Simulation summary

TaNb2W3 in P4/mmm, (110) surface, 6.8 Å film by optPBE-vdW -> WF 4.8 eV
PtPdTe$_{4}$, slab cut parallel to the (110) plane, ca. 12 Å thick, in the ordered crystal's own setting, outermost Te sites occupied by Se by HSEsol -> WF 5.0 eV